Simulation summary

compound & symmetry & method & remark & formation energy [eV/atom] \\
\hline
monoclinic Y5GaGe3 & Cm, #8 & PBEsol & - & -0.84 \\
orthorhombic Ca3HfTi2Ir3Ga3 & Imm2, #44 & r²SCAN+SOC & - & -0.50 \\
Ti6MoCo5 & Immm & PBEsol & - & -0.39 \\
Cs2BaCd2S4 & C2/m & MS2 & doubtful: it includes the strain energy of another functional's geometry & -1.28 \\
monoclinic PdAgO2 & P2/m, #10 & LDA & - & -0.60 \\
monoclinic Ta2SnTe6 & C2/m, #12 & LDA & - & -0.24 \\
orthorhombic KGaH2 & Cmcm, #63 & PBEsol & - & -0.24 \\
trigonal In2Al2N3P & P3m1, #156 & TM & doubtful: it includes the strain energy of another functional's geometry & -0.42 \\